First-principles data

According to DFT (r2SCAN), N at the O position next to Hf at the Al position in rhombohedral perovskite LaAlO₃ (lowest-energy configuration for each charge state) (remark: rough, as the host's stress is far from linear; not checked against measurements) has a lowest principal value of the elastic dipole (positive if it expands the crystal) (charge 0) of 19.4 eV, a middle principal value of the elastic dipole (positive if it expands the crystal) (charge 0) of 20.0 eV and a highest principal value of the elastic dipole (positive if it expands the crystal) (charge 0) of 27.5 eV.